DFT results

trigonal Sn₂HfBa₃O₉ (P3̄m1, #164), at 600 K | r2SCAN meta-GGA | frequency at 50% cumulative lattice thermal conductivity: 69 1/cm | frequency at 90% cumulative lattice thermal conductivity: 280 1/cm
orthorhombic potassium cuprate(III) (KCuO₂) (Cmcm, #63), at 600 K | r2SCAN meta-GGA | frequency at 50% cumulative lattice thermal conductivity: 138 1/cm | frequency at 90% cumulative lattice thermal conductivity: 359 1/cm
pyrite-type RuS2 (Pa-3), at 300 K | r2SCAN meta-GGA | frequency at 50% cumulative lattice thermal conductivity: 110 1/cm | frequency at 90% cumulative lattice thermal conductivity: 279 1/cm
rhombohedral PtMnF₆ (R3̄, #148), at 300 K | r2SCAN+U | frequency at 50% cumulative lattice thermal conductivity: 51 1/cm | frequency at 90% cumulative lattice thermal conductivity: 126 1/cm